Simulation summary

1. yttrium aluminum garnet (Y3Al5O12), (110)-oriented surface: r²SCAN surface energy per unit area 2.3 J/m²
2. CaF2 (Fm-3m): diffusion Monte Carlo on cohesion (with LDA's fixed nodes) diffusion Monte Carlo cohesive energy 5.50 eV/atom; vs observed: cohesive energy 1548 kJ/mol (298 K, enthalpy of atomization at 25 C)